First-principles data

compound & space group & functional & remark & reaction energy for loss of solid PbO [eV per formula unit of PbO] \\
\hline
Pb3(AsO4)2 & C2/c & r2SCANh & - & 0.68 \\
Pb5(PO4)2(P2O7) & R-3m & r2SCANh & the crystal is unstable & -1.38 \\